First-principles data

Within r²SCAN, MnFeVTe3 in R3m is found to have a calculated direct band gap of 0.44 eV.